PBEsol predicts that B diffusion along the Σ3 (110) twist grain boundary in bcc Mo (remark: the same calculation in r2SCAN missed its lab check) has a migration barrier of the interstitial B (along [1-12]) of 1.63 eV and a migration barrier of the interstitial B (along [1-1-1]) of 1.92 eV.